First-principles data

VBS3 (R-3); r2SCAN+rVV10; volume: 17 Å³/atom
KSrNbMoO6 (Fddd); r2SCAN; volume: 13 Å³/atom
Ba4CoFeN4 (Cm); r2SCAN; volume: 21 Å³/atom
Ba2HfReN5 (P4/nmm); r2SCAN; volume: 18 Å³/atom
LaMoO3 (Pnma); HSE06; volume: 13 Å³/atom
Ta2RhZn (P4mm); r2SCAN; volume: 16 Å³/atom
Cd8Os3Nb5O28 (R-3m); r2SCAN; volume: 12 Å³/atom
TiGeNbTe4 (P-1); r2SCAN+rVV10; volume: 26 Å³/atom
VMoS4F (P1); r2SCAN+rVV10; volume: 18 Å³/atom
Pt3AlO2 (P3m1); r2SCAN; volume: 12 Å³/atom
ReFeNi2 (C2/m); r2SCAN; volume: 12 Å³/atom
Ti5W3In2 (P4/m); r2SCAN; volume: 17 Å³/atom